First-principles data

Task: estimate the PBE result for Gd4Lu3ScO12 (P-1).
Answer: largest spin moment on one atom 6.782 μB and energy of mixing from GdScO3 and GdLuO3 in the Pnma structure 4.731 meV/atom

Q: What does HSE06@PBE give for the (11-20) surface of LuYO3 (P3m1) (5.4 Å thick film)?
A: The computed band gap is 3.83 eV.

Q: What does AM05 give for a two-dimensional crystal of bismuth(III) telluride?
A: The electron affinity is 4.25 eV.

Task: estimate the PW91 result for a (001) surface slab of titanium monocarbide (about 9 Å thick, with hafnium in place of the outermost titanium).
Answer: work function 3.92 eV